Calculated properties

DFT-r2SCAN gives Cr on Ge's site at the perfect screw dislocation in Ge (Fd-3m) (Burgers vector 1/2⟨110⟩, line along ⟨110⟩, core structure: glide set, reconstructed with a double period, one defect per 16.1 Å of line) a distance from Cr to its nearest atom (in the bulk, charge -1) of 2.43 Å, a Löwdin charge of Cr (in the bulk, charge -1) of 0.81 e and a Hirshfeld moment of Cr (in the bulk, charge -1) of 3.24 μB.